Simulation summary

Calculations on an ordered monolayer of the carboxylic acid C9H18O2 (R-COOH → RCOO* + ½ H2, R = octyl) on unmodified iridium (111) (3.93 molecules per nm², 1 per cell) with r²SCAN+rVV10 on rev-vdW-DF2 geometries (remark: this kind of calculation missed its lab check; such changes were mostly too negative) yield a work function change upon coating of -2.10 eV.